Calculated properties

Compound	Space group	System	Functional	Remark	Formation energy from the elements [eV atom⁻¹]	measured
ordered Zr$_{0.5}$Ti$_{0.5}$Ir$_3$	Fm$\bar{3}$m	1/1 SL	RPA@r²SCAN	-	-0.77	-
Bi$_2$LuO$_8$Y	P$\bar{1}$	2/2 SL	DFT-PBEsol	-	-2.07	-
AgInSe$_2$	R3m	-	MACE-MPA-0 (machine-learned potential)	-	-0.37	AgInSe2 (I-42d): formation enthalpy = -241.8 kJ/mol
BaNbO$_6$RuSr	R$\bar{3}$m	2/2 SL	SevenNet-l3i5 (machine-learned potential)	-	-2.35	-
1T-PtSe$_2$	-	-	DFT (LDA)	doubtful: it relaxed to a cell whose proportions differ from the given one's by over 8%	-0.42	-
CdMgNSc	P2/c	2/2 SL	DFT (LDA)	doubtful: it includes the strain energy of another functional's geometry	-0.21	-
GeHf$_2$Ru$_2$Si	P$\bar{6}$m2	2/2 SL	r²SCAN+SOC	-	-0.65	-
BaPdRuSiGe	C222	2 + 2 superlattice	DFT-r2SCAN	-	-0.67	-
CrN	Pnma	-	DFT-r2SCAN	-	-0.51	CrN (Fm-3m): formation enthalpy = -117.2 kJ/mol (298 K)
rutile NbO$_2$	-	-	DFT-r2SCAN	-	-2.80	formation enthalpy = -797 kJ/mol (rutile type)
Bi$_2$PbZn	P4/mmm	-	PET-OMat-S (machine-learned potential)	-	0.13	-
Cd$_6$LaY	P4/mmm	3/3 SL	DFT-PBEsol	-	-0.32	-